Calculations on the (010) orthorhombic AsIn3P2 surface (space group Imm2) (d_slab = 12.8 Å) with MS2 (remark: doubtful: it includes the strain energy of another functional's geometry) yield a specific surface energy of 0.7 J/m².
With PET-OMAD-S (machine-learned potential), we obtain for the (110) orthorhombic Si4TiV surface (space group F222) (d_slab = 6.0 Å) a specific surface energy of 2.6 J/m².
With PBEsol, we obtain for the (0001) rhombohedral C2Zr3 surface (space group R-3c) (d_slab = 8.0 Å) a specific surface energy of 1.2 J/m².
Calculations on the (11-20) surface of RbKCl2 (space group R-3m) (11.3 Å film) with PBE (remark: doubtful: it includes the strain energy of another functional's geometry) yield a specific surface energy of 0.3 J/m².
Calculations on the (001) orthorhombic O2Ti surface (space group Pnma) (d_slab = 18.0 Å) with PBE (remark: doubtful: it includes the strain energy of another functional's geometry) yield a specific surface energy of 0.6 J/m². As measured, O2Ti (rutile, P42/mnm) has a mean surface energy of 2.2 J/m² (surface enthalpy).
With PBEsol, we obtain for the (0001) hcp Au surface (space group P6_3/mmc) (d_slab = 12.0 Å) (remark: doubtful: the k-mesh, or the interpolation on it, may be too coarse) a specific surface energy of 0.9 J/m². In the lab, Au (Fm-3m) shows a mean surface energy of 1.35 J/m² (solid-vapor).
With PBEsol, we obtain for the (11-20) rhombohedral C2TaZr surface (space group R-3m) (d_slab = 4.8 Å) a specific surface energy of 3.7 J/m².
Calculations on the (110) orthorhombic GeNV3 surface (space group Cmcm) (d_slab = 5.7 Å) with PBEsol yield a specific surface energy of 2.5 J/m².
With PBEsol, we obtain for the (0001) face of quartz (O2Si) (space group P3_221) (d_slab = 9.1 Å) a specific surface energy of 2.4 J/m². When O2Si (quartz, P3121) is measured, the mean surface energy is 0.78 J/m² (powder).
With PET-OMat-S (machine-learned potential), we obtain for the (010) surface of VWGe2Si2 (space group Cmmm) (4.0 Å film) a specific surface energy of 1.6 J/m².
With PET-OMAD-S (machine-learned potential), we obtain for the (110) tetragonal AuIn surface (space group P4/mmm) (d_slab = 13.0 Å) a specific surface energy of 0.5 J/m².
With PBE, we obtain for the (10-10) surface of TiMoN2 (space group P-3m1) (4.9 Å film) a specific surface energy of 1.8 J/m².
With PBE, we obtain for the (11-20) trigonal AsGaInN surface (space group P3m1) (d_slab = 7.6 Å) a specific surface energy of 0.4 J/m².
Calculations on the (110) B1 NSc surface (d_slab = 8.0 Å) with r2SCAN (remark: doubtful: it includes the strain energy of another functional's geometry) yield a specific surface energy of 3.1 J/m².
Calculations on the (001) monoclinic F4MnNa surface (space group P2_1/c) (d_slab = 8.4 Å) with PBEsol+U (remark: doubtful: it includes the strain energy of another functional's geometry) yield a specific surface energy of 0.4 J/m².
With r2SCAN, we obtain for the (100) orthorhombic B2Ru surface (d_slab = 5.7 Å) a specific surface energy of 2.6 J/m².
Calculations on the (11-20) hexagonal ClMg2P surface (space group P-6m2) (d_slab = 6.7 Å) with LDA (remark: doubtful: it includes the strain energy of another functional's geometry) yield a specific surface energy of 0.4 J/m².
With PBE+U, we obtain for the (001) surface of Fe2TeO6 (space group P42/mnm) (4.5 Å film) (remark: not the ground state; doubtful: it includes the strain energy of another functional's geometry) a specific surface energy of 1.6 J/m².
With PBEsol, we obtain for the (010) surface of CdAl2SnSb4 (space group Cm) (9.0 Å film) a specific surface energy of 0.5 J/m².
Calculations on the (001) tetragonal C2Hf3N surface (space group I4/mmm) (d_slab = 20.6 Å) with PBE (remark: doubtful: it includes the strain energy of another functional's geometry) yield a specific surface energy of 1.8 J/m².
With SevenNet-0 (machine-learned potential), we obtain for the (100) orthorhombic BNiPd surface (space group Pmn2_1) (d_slab = 4.6 Å) a specific surface energy of 1.9 J/m².
With PET-OMat-S (machine-learned potential), we obtain for the (11-20) surface of layered hexagonal AlN (space group P63/mmc) (9.9 Å film) a specific surface energy of 2.0 J/m².
With LDA, we obtain for the (0001) rhombohedral GaInO3 surface (space group R-3) (d_slab = 9.4 Å) (remark: doubtful: it includes the strain energy of another functional's geometry) a specific surface energy of 1.4 J/m².
With LDA, we obtain for the (110) surface of zinc-blende CdSe (space group F-43m) (4.4 Å film) (remark: doubtful: it includes the strain energy of another functional's geometry) a specific surface energy of 0.4 J/m².
Calculations on the (100) tetragonal Ga2Zr3 surface (space group P4/mbm) (d_slab = 11.0 Å) with PBE yield a specific surface energy of 2.0 J/m².
With LDA, we obtain for the (010) surface of MgZn2S3 (space group Cc) (17.2 Å film) a specific surface energy of 0.7 J/m².
Calculations on the (110) tetragonal NiRu surface (space group P4/mmm) (d_slab = 5.4 Å) with r2SCAN yield a specific surface energy of 2.8 J/m².
With MACE-MPA-0 (machine-learned potential), we obtain for the (001) orthorhombic CMo2 surface (d_slab = 10.4 Å) a specific surface energy of 3.2 J/m².
With MACE-MPA-0 (machine-learned potential), we obtain for the (11-20) surface of L11 PtCo (space group R-3m) (8.1 Å film) a specific surface energy of 2.1 J/m².
Calculations on the (11-20) surface of KTiPBr (space group R3m) (7.5 Å film) with PBEsol (remark: doubtful: the cells may differ in a second way, such as a distortion that only some of them made, so their differences needn't come from the stated change) yield a specific surface energy of 0.1 J/m².
Calculations on the (11-20) hexagonal AsPtSr surface (space group P6_3/mmc) (d_slab = 6.4 Å) with LDA (remark: doubtful: it includes the strain energy of another functional's geometry) yield a specific surface energy of 1.2 J/m².
Calculations on the (11-20) surface of LaY2LuO6 (space group P3m1) (5.5 Å film) with SevenNet-l3i5 (machine-learned potential) yield a specific surface energy of 1.2 J/m².